Calculated properties

According to r2SCAN+rVV10, Cs3CeEr2S6 (space group C2/m, #12) has a net magnetic moment excluding Er 4f moments of 0.00 μB per formula unit.